crystal  case  functional  remark  result
amorphous SiO2 film surface with an areal OH density of 4.1/nm²  reaction O-[C5H13O2Si]* + MoO2Cl2 → O-MoOCl2(O[C5H13O2Si])* at a full inhibitor layer of trimethoxy(propyl)silane (bound by Si(nPr)(OMe)3 + H* → SiC5H13O2* + CH4O; 2.8 per nm²), supercell area 1.45 nm², p_gas = 10 Pa  transition-state theory on optB88-vdW//r2SCAN+rVV10  not checked against measurements; one patch of a glass that a learned potential made; the product can fall back, so it assumes a further step that takes 1 s; the slab has a lower form; with estimated vibrations  log10 of the net rate per site in s⁻¹, ignoring competing reactions (250 °C) -11.4; log10 of the net rate per site in s⁻¹, ignoring competing reactions (400 °C) -12.1; log10 of the net rate per site in s⁻¹, ignoring competing reactions (550 °C) -12.5
reduced-density amorphous InGaZnO4 (ρ = 5.24 g cm⁻³)  Ga atom (bonded to 4 O; 2.99 Å from the defect) at interstitial H (charge -1; as H on metal; nearest metals Zn at 1.6 Å, Zn at 1.7 Å, Ga at 3.0 Å, In at 3.1 Å and Zn at 3.1 Å)  r²SCAN  such values missed their lab check; a learned potential made the glass; usually not the lowest form at this charge; includes a lasting rearrangement of the glass  quadrupole coupling C_Q of ⁷¹Ga 19.3 MHz; field-gradient asymmetry η 0.45